Computed values

ScCu₂InO₄ in C2/m by DFT (r2SCAN) (remark: doubtful) => directional harmonic mean hole mass ⟨1/m_h*⟩⁻¹ 3.550 m0
Cd₃ZnSe₂Te₂ in Cm, -2% [001] uniaxial strain by GLLB-SC => directional harmonic mean hole mass ⟨1/m_h*⟩⁻¹ 0.224 m0
Cd5S4Se in R3m, -1.6% biaxial strain in the (10-10) plane by PBE+D3 => directional harmonic mean hole mass ⟨1/m_h*⟩⁻¹ 0.319 m0
La₂YAl₃O₉ in P3̄m1, +1.6% [112̄0] uniaxial strain by DFT (r2SCAN) => directional harmonic mean hole mass ⟨1/m_h*⟩⁻¹ 0.877 m0, energy relative to the unstrained structure 3.036 meV atom⁻¹, σ (uniaxial, tension positive) 5.681 GPa